Calculations on the reaction Al-O + NH3 → Al-NH2 + H-O of one molecule with one Al-O bond in amorphous Zr2Al2O7 (at one 1.83 Å bond picked for a low transition state, with the attacked Al bonded to 5 O, and the leaving O to 2 Al and 1 Zr at angles of 111° and 127° to the bond, with the molecule beside it, before it reacts) with r2SCAN+rVV10 (remark: a learned potential made the glass) yield a distance from the attacked Al to the leaving O of 1.87 Å, a distance from the attacked Al to the molecule's N of 2.08 Å, a distance from the molecule's N to the transferred H of 1.02 Å and a distance from the leaving O to the transferred H of 3.54 Å. Calculations on the reaction Al-O + H2O → Al-OH + H-O of one molecule with one Al-O bond in Al₂O₃ with an amorphous structure (in the pre-reaction complex at one representative 1.79 Å Al–O bond, attacked Al coordinated by 4 O, leaving O by 3 Al at 125° and 134° to that bond) with r2SCAN+rVV10 (remark: a learned potential made the glass; other bonds change too) yield a distance from the attacked Al to the leaving O of 1.81 Å, a distance from the attacked Al to the molecule's O of 2.89 Å, a distance from the molecule's O to the transferred H of 1.07 Å and a distance from the leaving O to the transferred H of 2.63 Å. Calculations on the reaction Al-O + HF → Al-F + H-O of one molecule with one Al-O bond in Al₂SiO₅ with an amorphous structure (at one 1.72 Å bond picked for a low transition state, with the attacked Al bonded to 4 O, and the leaving O to 1 Si and 1 Al at an angle of 156° to the bond, in the product) with r2SCAN+rVV10 (remark: a learned potential made the glass; other bonds change too; the molecule splits at another bond first; the attacked bond doesn't fully break) yield a distance from the attacked Al to the leaving O of 1.90 Å, a distance from the attacked Al to the molecule's F of 1.84 Å, a distance from the molecule's F to the transferred H of 2.53 Å and a distance from the leaving O to the transferred H of 1.05 Å. With r2SCAN+rVV10, we obtain for the reaction Al-O + H2O → Al-OH + H-O of one molecule with one Al-O bond in Al₃O₃N with an amorphous structure (at one 1.85 Å bond picked for a low transition state, with the attacked Al bonded to 4 O and 1 N, and the leaving O to 3 Al at angles of 132° and 139° to the bond, at the transition state) (remark: a learned potential made the glass; other bonds change too; a higher saddle may lie on the way) a distance from the attacked Al to the leaving O of 2.27 Å, a distance from the attacked Al to the molecule's O of 2.49 Å, a distance from the molecule's O to the transferred H of 1.26 Å and a distance from the leaving O to the transferred H of 1.14 Å. Calculations on the reaction Al-O + H2O → Al-OH + H-O of one molecule with one Al-O bond in MgAl₂O₄ with an amorphous structure (at one 1.84 Å bond picked for a low transition state, with the attacked Al bonded to 5 O, and the leaving O to 2 Al and 1 Mg at angles of 94° and 141° to the bond, with the molecule beside it, before it reacts) with r2SCAN+rVV10 (remark: a learned potential made the glass; other bonds change too) yield a distance from the attacked Al to the leaving O of 1.82 Å, a distance from the attacked Al to the molecule's O of 3.56 Å, a distance from the molecule's O to the transferred H of 1.01 Å and a distance from the leaving O to the transferred H of 3.25 Å. Calculations on the reaction Al-O + NH3 → Al-NH2 + H-O of one molecule with one Al-O bond in HfAl₂O₅ with an amorphous structure (at one 1.83 Å bond picked for a low transition state and for a low product, with the attacked Al bonded to 4 O, and the leaving O to 2 Al and 1 Hf at angles of 109° and 132° to the bond, with the molecule beside it, before it reacts) with r2SCAN+rVV10 (remark: a learned potential made the glass; other bonds change too) yield a distance from the attacked Al to the leaving O of 1.85 Å, a distance from the attacked Al to the molecule's N of 3.01 Å, a distance from the molecule's N to the transferred H of 1.02 Å and a distance from the leaving O to the transferred H of 2.74 Å.